According to GGA-PBEsol, Cs2Rb2HgSb2 [R-3m] (-2% biaxial strain in the (0001) plane) has a conduction-band effective mass of 0.27 m0.
According to GGA-PBEsol, rhombohedral RbOsF₆ [R3̄m, no. 166] has a conduction-band effective mass of 4.96 m0.
At the r2SCAN+D3(BJ) level, triclinic C₁₆H₁₆N₂Se₄ [P1̄, no. 2] (remark: doubtful) shows a conduction-band effective mass of 2.41 m0.
According to PBEsol+D3, monoclinic elemental selenium (Se) [C2/c, no. 15] (at 2 GPa) (remark: doubtful: the gap is so narrow that the bands may be inverted) has a conduction-band effective mass of 0.15 m0.
At the LDA level, tetragonal Mg₃Cd₂ZnSe₆ [P4̄m2, no. 115] shows a conduction-band effective mass of 0.13 m0.
According to r²SCAN, monoclinic Sr₂ZrTiO₆ [P2₁/c, no. 14] has a conduction-band effective mass of 0.76 m0.
According to HSE06+D3, monoclinic C₂H₉N₄O₄P [Cc, no. 9] (at 1 GPa) has a conduction-band effective mass of 2.89 m0.
According to MS0, NiAs-type barium monoxide has a conduction-band effective mass of 0.56 m0. Experimentally, BaO (phase not stated) has an electron mass of 0.86 m_e (500 to 700 K, polaron, Hall mobility).
At the GGA-PBEsol level, trigonal Na₂ThP₂ [P3̄m1, no. 164] shows a conduction-band effective mass of 0.56 m0.
At the optB88-vdW level, PoBiBr [P3m1] shows a conduction-band effective mass of 0.13 m0.
At the LDA level, cubic CsRbNaYCl₆ [F4̄3m, no. 216] (biaxial ε_∥ = -2.4%, (001) plane) shows a conduction-band effective mass of 1.24 m0.
According to GGA-PBEsol, tetragonal Cs₂HfF₄I₂ [I4/mmm, no. 139] (remark: doubtful) has a conduction-band effective mass of 0.43 m0.